Computed values

1. HZO (Pc), Al_Zr-C_O, polar orthorhombic phase, Hf and Zr in alternate (001) planes, charge +3, at a 3-fold site of O, C1 symmetry, local vibrational mode: the highest of 3: RPBE at r2SCAN's lattice (remark: its lab check passed, but had no case like this) ω_harm 1334 cm-1
2. α-quartz silica (P3_221), Zr_Si-O_i, μ_tot(q = -1) = 1 μB, μ_tot(q = -2) = 0 μB, q = -2 in a metastable atomic configuration: HSE06 (remark: one vibration describes it poorly; such values missed their lab check) Huang-Rhys parameter for charge state -1, from the relaxed geometry of charge state -2 44, effective phonon frequency ħΩ for charge state -1 in the -1/-2 configuration coordinate diagram 44 meV, Huang-Rhys parameter for charge state -2, from the relaxed geometry of charge state -1 40, effective phonon frequency ħΩ for charge state -2 in the -1/-2 configuration coordinate diagram 55 meV
3. cyclo[C(CH3)(SiCl3)CHCHCHCH] adsorbed on Si-terminated ZrSi2(021) (axes c < a < b): rev-vdW-DF2 adsorption-induced change in zero-point energy -0.03 eV, adsorbate net charge from Bader charge analysis -1.21 e, adsorption-induced work function change at a coverage of one adsorbate per 1.53 nm² -0.25 eV, harmonic ν_max of the adsorbate 3106 cm-1
4. I-covered Si(100) at 1.7 I atoms/nm², starting from the clean p(2×2) buckled-dimer surface, reaction I(g) → I(surface), 1.18 nm² supercell: rev-vdW-DF2//r2SCAN+rVV10 (remark: r2SCAN+rVV10 missed its lab check on metals) average ΔE of reaction over the coverage range from zero to the present coverage -2.98 eV
5. RuAl(110) with 1.0 F per nm² on its terrace, etch step *Ru + *F → RuF(g) (the Ru is an adatom, and takes F from the terrace), 1.00 nm² cell: r2SCAN+rVV10 (remark: not checked against measurements; r2SCAN+rVV10's magnetism here may be an artefact; the open-shell product is less sure) energy change of reaction through to fully separated products 5.43 eV
6. Al substituting for Si at the coincidence interface of tetragonal MoSi2(110) with two sheets of graphene, one solute atom per 0.71 nm², matched at 4:13 surface cells, rotated by 13.9°, graphene strained by 2.1% and 1.8%: rev-vdW-DF2 (remark: the same calculation in r2SCAN missed its lab check; an idealized interface, with no sites tried inside the graphene) Rice-Wang strengthening energy per solute atom (positive = strengthening, negative = embrittling), solute remaining on the MoSi2 surface 0.02 eV
7. rupture of the Si–N linkage upon OH⁻ attack on Si(OH)3–NH2 (a molecular model of silicon nitride) in aqueous media, plus 6 explicit H2O, etchant conc. 1 M, proceeding associatively: r2SCAN-D4/SMD//B3LYP-D4 (remark: this method missed its lab check) ΔG of the reactant complex vs. separated reactants (25 °C) -22.6 kJ/mol, G(TS1) − ΣG(isolated reactants) at 25 °C (Si–O bond formation and 2 H transfers) 23.4 kJ/mol, free energy of the adduct intermediate relative to the isolated reactants at 25 °C -15.5 kJ/mol, ΔG‡(TS2) with respect to the separated reactants for Si–N bond scission at 25 °C -10.4 kJ/mol, ΔG(separated reactants → product complex) at 25 °C -71.1 kJ/mol
8. gaseous MoO(OH), name: hydroxooxomolybdenum: binary-encounter-Bethe (BEB) theory on G0W0 levels//ωB97X-D3(BJ) (remark: not checked against measurements) electron-impact TICS at 70 eV 8.97 Å², electron-impact TICS at 100 eV 8.94 Å², electron-impact TICS at 200 eV 7.43 Å², electron-impact TICS at 500 eV 4.54 Å², electron-impact TICS at 1000 eV 2.80 Å²
9. stibnite (antimony trisulfide), Ga_Sb defect, Wyckoff position 4c, coordinated by 5 S at an average distance of 2.70 Å, most favourable growth conditions, Δμ_Ga = -1.25 eV and Δμ_Sb = 0 eV relative to the elemental phases: r2SCAN+rVV10 with HSE06 band edges (remark: not checked against measurements) formation energy E_f of the defect with charge 0 for a Fermi level at the top of the valence band 0.78 eV, formation energy for E_F in the middle of the band gap 0.78 eV
10. 4H-polytype SiC(000-1) with one H atom bonded to each outermost C, etch step (*Si)2CH2 → the surface without it + CH2(g) (CH2 leaving; once the site has reacted with 1 H2), 0.98 nm² supercell: HSE06-D3(BJ)//r2SCAN+rVV10 (remark: r2SCAN+rVV10 missed its lab check on barriers; a spin crossing wasn't calculated; no saddle was found; on the hexagonally stacked one of this polytype's two terraces) activation energy E_a 4.83 eV
11. one adsorbed Ag atom on a (110)-oriented Cu substrate compressed by 3% along both in-plane directions: transition-state theory on RPBE with r2SCAN+rVV10's prefactor (remark: not checked against measurements) Γ_hop per path in the easiest direction at 25 °C 2.1e+08 s⁻¹, Γ_hop per path in the easiest direction at 100 °C 1.3e+09 s⁻¹, Γ_hop per path in the easiest direction at 250 °C 1e+10 s⁻¹, Γ_hop per path in the easiest direction at 400 °C 3.2e+10 s⁻¹
12. a-GaZnO (Ga:Zn = 5:1), Ga atom (bonded to 4 O; to 5 O without the defect; 1.98 Å from the defect) at an O vacancy (charge +2; the missing O was bonded to 4 Ga; nearest metals Ga at 2.0 Å, Ga at 2.1 Å, Ga at 2.3 Å, Ga at 2.4 Å and Ga at 3.6 Å): HSE06 on r2SCAN geometries (remark: such values missed their lab check; a learned potential made the glass) NQCC C_Q for Ga-71 -18.2 MHz
13. 2L CdBr2 with parallel AbC BcA stacking, site order: bottom to top, uppercase = anion: r2SCAN+rVV10 (remark: not checked against measurements) absolute Γ-point VBM position (referenced to the vacuum above) -7.546 eV, layer 1 contribution to the VBM (layers counted from the bottom) 50 %, layer 2 contribution to the VBM (layers counted from the bottom) 50 %, E_CBM at Γ w.r.t. the vacuum above the top surface -3.844 eV, wavefunction weight on layer 1 from the bottom at the conduction band edge E_c 50 %, wavefunction weight on layer 2 from the bottom at the conduction band edge E_c 50 %
14. N(Si)2 dangling-bond defect near the interfaces of Si3N4 with the polar faces of Al0.25Ga0.75N, 2.8 Å inside a-Si3N4, from interface 1, the metal face (0001) of Al0.25Ga0.75N against Si3N4: HSE06 (remark: one site in one model; the glass itself may hold the carrier; this method missed its lab check) +1/0 trap level above the Al0.25Ga0.75N valence band edge 0.69 eV
15. amorphous In-Zn oxide (In:Zn = 1:5), Zn atom (bonded to 4 O at 1.92 to 2.07 Å) (the lower in coupling of 2 such), defect-free, quenched sample 6: LAK on r2SCAN geometries (remark: such values missed their lab check; a learned potential made the glass) nuclear quadrupole coupling constant C_Q of ⁶⁷Zn 16.7 MHz
16. alpha-Al2O3 (R-3c), Hf on Al's site next to interstitial O, charge -1, C1 symmetry, local vibrational mode: the highest of 3: r2SCAN (remark: its lab check passed, but had no case like this) Δω_harm (¹⁶O → ¹⁸O at the defect O) -17.1 cm-1